formula & symmetry & case & theory & result \\
\hline
orthorhombic ordered Sr$_{0.5}$Ca$_{0.5}$TiO$_{3}$ & #44 & - & GGA-PBEsol & one-third of the trace of the high-frequency dielectric tensor 6.223; mean long-wavelength refractive index 2.495 \\
cubic CdSrK$_{2}$Cl$_{6}$ & #225 & - & AK13 & one-third of the trace of the high-frequency dielectric tensor 2.245; mean long-wavelength refractive index 1.498; n$_{e}$ − n$_{o}$ 0.000 \\
K3AlGa2Sb3H3 & Cm & - & r²SCAN & one-third of the trace of the high-frequency dielectric tensor 7.069; mean long-wavelength refractive index 2.659 \\
hexagonal BiTeF & #186 & under biaxial strain of +1% in the (0001) plane & r²SCAN+D3(BJ)-ATM & one-third of the trace of the high-frequency dielectric tensor 8.163; mean long-wavelength refractive index 2.857 \\